[DFT-r2SCAN] monoclinic ThRhH4 in P21/m: volume = 10.1 Å³/atom